With ωB97M-V/SMD//B3LYP-D4, we obtain for the second transition state in the aqueous cleavage of the Ge-Si bond of GeH(OH)2-SiH3 (a cluster model of SiGe) by HF with H3O⁺ (3 further explicit waters, etchant at 1 mol/L, its parts already together, associative path; at this point: Ge-Si breaks and 4 H transfers) a bond order (Wiberg) of the Ge–Si linkage to the departing fragment of 0.20, an intrinsic atomic orbital (IAO) charge on the Ge center of 1.49 e and an IAO partial charge of the leaving silicon atom of -0.14 e. Calculations on the first transition state for Ge-Si bond breaking in aqueous etching of SiGe (cluster model GeH2(OH)-SiH3, H2O attack assisted by NH3) (3 further explicit waters, etchant at 1 mol/L, direct path with no adduct; at this point: Ge-O forms, Ge-Si breaks and H transfer) with ωB97M-V/SMD//B3LYP-D4 yield a bond order (Wiberg) of the Ge–Si linkage to the departing fragment of 0.15, an intrinsic atomic orbital (IAO) charge on the Ge center of 1.12 e, an IAO partial charge of the leaving silicon atom of -0.29 e and a Wiberg bond order of the Ge–O bond being formed of 0.68. With ωB97M-V/SMD//B3LYP-D4, we obtain for the transition state in the aqueous oxidation of the Ge-Si bond of GeH(SiH3)2-SiH3 (a cluster model of SiGe) by peracetic acid with HF (3 further explicit waters, etchant at 1 mol/L, its parts already together, one-step oxidation; at this point: Ge-O forms, Si-O forms, Ge-Si breaks, O-O breaks and 4 H transfers) a bond order (Wiberg) of the Ge–Si linkage to the departing fragment of 0.74, an intrinsic atomic orbital (IAO) charge on the Ge center of -0.14 e, an IAO partial charge of the leaving silicon atom of 0.65 e and a Wiberg bond order of the Ge–O bond being formed of 0.14. Calculations on the first intermediate in the aqueous oxidation of the Ge-Si bond of GeH3-SiH3 (a cluster model of SiGe) by H2O2 with F⁻ (3 further explicit waters, etchant at 1 mol/L, its parts already together, multistep oxidation; at this point: with the bond whole) with ωB97M-V/SMD//B3LYP-D4 yield a bond order (Wiberg) of the Ge–Si linkage to the departing fragment of 0.82, an intrinsic atomic orbital (IAO) charge on the Ge center of 0.04 e and an IAO partial charge of the leaving silicon atom of 0.67 e.